Q: What does LDA+U give for ZnAl2SeS3 (space group #8)?
A: The ΔE_mix vs. P-42m ZnAl2Se4 and P-42m ZnAl2S4 is 5.257 meV atom⁻¹.